At the r²SCAN level, Ag1 Cu5 Zn2 (Amm2) shows a bulk resistivity times mean free path along the axis where the product is largest of 10.0 ×10⁻¹⁶ Ω m².
According to r²SCAN+rVV10, Sb-121 Mossbauer data on Br3 Pb3 Sb1 (P2<sub>1</sub>/m) has a δ(Sb) relative to InSb of 0.28 mm/s, an electric quadrupole interaction parameter eQV_zz for antimony of 1.73 mm/s, an electric field gradient V<sub>zz</sub> at Sb of -3.96 ×10²¹ V/m² and a (V<sub>xx</sub> − V<sub>yy</sub>)/V<sub>zz</sub> at the Sb site of 0.41.
According to r²SCAN shifted to the HSE06 gap, H8 Mg2 Ra1 Ru1 (P4<sub>2</sub>/mmc) has a refractive index perpendicular to the c axis at 589 nm of 2.05 and a refractive index n in the crystallographic c direction at λ = 589 nm of 2.12.
According to r²SCAN+rVV10, Ag1 Pd3 Te6 (R3) has an enthalpy of formation of -0.2 eV per atom.